Calculated properties

Crystal & Space group & System & Theory & Remark & Result & expt. \\
\hline
gas-phase ion-pair formation e⁻ + HfCl4(SMe2) → HfCl3(SMe2)⁺ + Cl⁻ + e⁻ & - & - & B2GP-PLYP-D3(BJ)//ωB97X-D3(BJ) & not checked against measurements & thermochemical onset at 0 K 7.36 eV & - \\
HfO$_{2}$ on Si(110) with an interfacial SiO$_{2}$ layer & - & interstitial O (charge -2; 0.8 Å into the amorphous HfO2 from the SiO2/HfO2 interface nearest the channel's lower face; nearest its centre are O at 0.0 Å, Hf at 2.0 Å and Hf at 2.1 Å) in a stack & PBEsol on HSE06 geometries & atoms' shifts narrowly missed their lab check; one small model of the interface; includes a wider rearrangement of the stack & initial-state Hf 4f BE with the defect minus that without it, for one atom 2.0 Å from the defect center -0.44 eV; initial-state Hf 4f BE with the defect minus that without it, for one atom 2.1 Å from the defect center -0.68 eV; initial-state Hf 4f BE with the defect minus that without it, for one atom 2.2 Å from the defect center -0.30 eV; initial-state O 1s BE with the defect minus that without it, for one atom 2.5 Å from the defect center -0.87 eV; initial-state O 1s BE with the defect minus that without it, for one atom 2.6 Å from the defect center -0.26 eV; initial-state O 1s BE with the defect minus that without it, for one atom 2.7 Å from the defect center -0.71 eV & - \\
the gas-phase ion-pair formation e⁻ + Si(SiCl3)Cl → Si(SiCl3)⁺ (rearranged) + Cl⁻ + e⁻ & - & - & B2GP-PLYP-D3(BJ)//ωB97X-D3(BJ) & not checked against measurements & thermochemical onset at 0 K 8.00 eV & - \\
a regular O atom near the interface of amorphous HfO2 on amorphous InGaZnO4 & - & 3.1 Å into the amorphous HfO2 from interface 1, total charge +1, reaction: O-H → H on another O, sought towards the channel's middle & r2SCAN & one path at one site in one model; only H's modes are counted; not checked against measurements & ΔZPE of the forward barrier for H -0.137 eV; zero-point correction to the forward migration or reaction barrier for ²H -0.097 eV; zero-point contribution to the barrier of the back reaction with hydrogen -0.142 eV; zero-point correction to the reverse barrier with deuterium -0.101 eV; change in reaction energy due to zero-point energy, for hydrogen 0.006 eV; ZPE(final state) − ZPE(initial state), D isotope 0.004 eV & - \\
α-cristobalite SiO2(101) with 4.9 single silanols per nm² & - & reaction O-SiMe2(NMe2)* + O → O-SiMe2(NMeCH2)* + OH (hydrogen abstraction by a radical; following O-H* + SiMe2(NMe2)2 → O-SiMe2(NMe2)* + HNMe2; the grafted Si is bonded to one O of the surface), 1.63 nm² cell & r²SCAN+rVV10 & - & change in the reaction energy on including ZPE, for separated reactants going to separated products -0.13 eV & - \\
one V atom on free-standing pristine monolayer 1T-PtSe2 & - & at the transition state for passing through & r²SCAN+rVV10 & - & deformation energy of the sheet 2.22 eV & - \\
non-crystalline InGaZnO$_{4}$ formed by cooling at 270 kelvin per picosecond & - & O atom (bonded to 1 In, 1 Ga and 2 Zn; 3.86 Å from the defect) at interstitial H (charge -1; as H on metal; nearest metals Zn at 1.6 Å, In at 1.8 Å, Ga at 2.5 Å, Zn at 3.0 Å and In at 3.2 Å) & r2SCAN & such values missed their lab check; a learned potential made the glass; usually not the lowest form at this charge & ¹⁷O QCC (C_Q) -2.16 MHz; EFG asymmetry parameter η 0.70 & - \\
titanium(III) nitride & Fm$\bar{3}$m & (335) surface plane, unreconstructed vicinal with (111) terraces ending in N, next-to-lowest-energy edge termination in PBEsol with chemical potentials halfway between their limits, least coordinated site 3-coordinate Ti, 1.3 N missing per repeat compared with bulk and terraces & LDA on rescaled PBEsol geometries & not checked against measurements & E$_{vac}$ − E$_{F}$ 4.66 eV & TiN (Fm-3m): work function = 4.7 eV \\
Pt(111) with 0.9 F/nm² on the terrace & - & etch step *PtF3 + *F → PtF4(g) (the Pt is an adatom, and takes F from the terrace), surface unit cell of 1.07 nm² & rev-vdW-DF2//r²SCAN+rVV10 & not checked against measurements; its electronic state is in doubt; the open-shell product is less sure & ΔE to the separated products 2.56 eV; desorption energy of the volatile product 2.62 eV & - \\
single water molecule incorporated molecularly or as two hydroxyl groups in amorphous indium gallium zinc oxide (In:Ga:Zn = 3:1:1) & - & at a site beside a void where it rests at charge 0 as two hydroxyls, with O bonded to In at 2.15 Å, In at 2.19 Å, In at 2.23 Å, and O bonded to Ga at 2.14 Å, In at 2.25 Å, In at 2.32 Å & HSE06 & a learned potential made the glass; not checked against measurements, and a related check on crystals missed; one site in one model & energy difference ΔE (two hydroxyls minus intact molecule) -0.75 eV & - \\
surface reaction CH$_{2}$CHC* → CHCHC* + H* on the Al-terminated γ-TiAl(110) surface & - & - & optB88-vdW//rev-vdW-DF2 & the same calculation in rev-vdW-DF2 missed its lab check & energy barrier for the surface reaction from the adsorbed initial state 0.76 eV & - \\
gas-phase reaction RuCpEt(CO)2 + HF → RuEtF(CO)2 + CpH & - & - & CCSD(T)//PBE0-D3(BJ) & not checked against measurements; the saddle lies below the separated products; the barrier from the reactants' complex may be much higher & enthalpy of activation, ΔH‡, at T = 298 K for a single step, with separated reactants as the zero of enthalpy 120.4 kJ mol⁻¹ & - \\
monoclinic hafnium(IV) oxide & - & Mg-Sn pair (Mg$_\text{Hf}$–Sn$_\text{Hf}$), charge 0, atom: Mg with 7 O at 2.03 to 2.31 Å, part of the defect & PBEsol ΔSCF on r²SCAN geometries & such values missed their lab check, which had only other elements; the frozen core may make Mg's shifts 10 to 20% too large & Mg 2p XPS chemical shift vs. Mg on the Hf site (q = -2) 0.56 eV & - \\
monolayer GaSe-type AlS on a polar monolayer of CuInP2S6 & - & √3×√3 on 1×1 cells, rotated by 30°, the polar layer strained to fit, the polar layer's dipole away from GaSe-type AlS, which lies on its side without the Cu & rev-vdW-DF2 & not checked against measurements & valence band maximum with respect to the top-surface vacuum level -6.345 eV; vacuum-aligned CBM (top-side vacuum reference) -4.968 eV & - \\
interstitial H near the interface of SiO$_{2}$ on Si$_{0.75}$Ge$_{0.25}$(110) strained to Si & - & 0.1 Å deep in Si$_{0.75}$Ge$_{0.25}$ from interface 2, bonded to 2 Si in the +1 charge state and to 1 Si in the -1 state & HSE06 & one site in one model; a metastable level; this method missed its lab check; includes rebonding & E$_{T}$,vert(-1→0) − E$_{V}$(Si$_{0.75}$Ge$_{0.25}$) -0.05 eV; E$_{relax}$ after vertical transition (-1 → 0) 0.30 eV; ΔQ (0/-1) 3.7 amu^½ Å & - \\
CH$_{3}$C(CH$_{3}$)NCCH$_{2}$* on Si-terminated CoSi$_{2}$(111) & - & - & optB88-vdW//rev-vdW-DF2 & the same calculation in rev-vdW-DF2 missed its lab check & E$_{form}$ (ref. CH$_{4}$(g), NH$_{3}$(g), H$_{2}$(g)) 4.64 eV & - \\